Simulation summary

DFT-PBE run on BaMn3Sn6 in Cmcm finished: energy of formation = -0.12 eV/atom
DFT (r2SCAN) run on HfSn2GeO8 in Cmm2 finished: mean electron mass = 0.30 m_e
B3PW91 run on PbCdS2 in Cm, P = 1 GPa (remark: doubtful: the run may have ended in a false, metastable or unconverged electronic or spin state) finished: calculated band gap = 0.00 eV
DFT (LDA) run on GeScSbTe4 in R3m, under biaxial strain of -1.6% in the (0001) plane finished: volume = 28.1 Å³/atom
SevenNet-0 (machine-learned potential) run on Ca3ZnSe4 in Pm-3m finished: longitudinal speed of sound in a polycrystal = 4.521 km/s, transverse speed of sound in a polycrystal = 2.452 km/s, elastic Debye temperature = 279.2 K
DFT-PBEsol run on NbZrS2Te2, 2D form finished: work function = 4.72 eV
PBE+D3(BJ) run on α-quartz SiO2 in P3_221 (remark: doubtful: it includes the strain energy of another functional's geometry) finished: energy relative to the C2/c structure = -9.87 meV/atom
DFT-PBE run on InGa5AlSb7 in R3m, under biaxial strain of +1.6% in the (10-10) plane finished: volume = 31.6 Å³/atom
EAM (force field) run on NiCu2Al in R-3m finished: volume = 12.8 Å³/atom
DFT-PBE run on Pt3CdSe4, sheet, on the lattice of Pt3GeSe4 (remark: doubtful) finished: ionization energy = 5.30 eV
DFT-PBEsol run on TaNbC in P3m1, under biaxial strain of +4.5% in the (10-10) plane (remark: doubtful: the k-mesh, or the interpolation on it, may be too coarse) finished: density of states within about 0.2 eV of the Fermi level = 0.336 states/eV per atom
GFN1-xTB (tight binding) run on GaAl5P6 in Cm, -2.4% uniaxial strain along [010] finished: energy relative to the unstrained cell = 4.106 meV/atom, uniaxial stress, positive in tension = -2.601 GPa